According to r2SCAN, NaNiPS4 (space group I4/mcm, tetragonal) has a theoretical band gap of 1.01 eV.
At the r2SCAN+rVV10 level, Rb2PbCdBr6 (space group Fm-3m, cubic) shows a theoretical band gap of 2.23 eV.